{"formula": "sapphire (aluminum(III) oxide)", "case": "Re_{Al}, spin magnetic moments of 2 and 3 μB in charge states +2 and +1, respectively", "xc": "DD-r²SCAN + one-dimensional multiphonon theory with HSE06 coupling", "remark": "depends on where the coupling is taken; such values missed their lab check badly, and real capture can be far faster", "direct multiphonon capture cross-section at 300 K (hole capture at charge +1) [cm²]": 1.2e-22}
{"formula": "ordered GeSe₀.₂₅S₀.₇₅", "sg": "No. 2", "case": "Crᵢ, atomically ordered alloy", "xc": "HSE06", "remark": "a lower state may be missing; a charge may not be stable; this method missed its lab check", "highest stable charge [e]": 3}